First-principles data

## HfTaO4 (space group P-4m2)
revPBE results
density of states within about 0.2 eV of the Fermi level: 0.693 states/eV per atom

## HfZrNb2Se8, sheet
DFT-LDA results
density of states within about 0.2 eV of the Fermi level: 0.443 states/eV per atom

## NiTeSe (space group P3m1), +2% axial strain along [0001] at fixed cross-section
GGA-PBE results
density of states within about 0.2 eV of the Fermi level: 0.521 states/eV per atom
mean Fermi velocity: 4.920 10⁵ m/s
energy relative to the unstrained cell: 1.678 meV/atom
uniaxial stress, positive in tension: 1.090 GPa

## HfVSi (space group F-43m)
GGA-PBEsol results
density of states within about 0.2 eV of the Fermi level: 1.266 states/eV per atom
mean Fermi velocity: 2.833 10⁵ m/s
spin polarisation near the Fermi level: 13.03 %
largest spin moment on one atom: 2.124 μB